Calculated properties

[HISS] Mg substituting for Zn near the a-HfO₂/a-InGaZn₄O₇ interface, 2.3 Å into the amorphous InGaZn4O7 from interface 1 (remark: one site in one model; shallow levels aren't counted): stable charge state q for any EF in the a-InGaZn₄O₇ gap = 0.00 e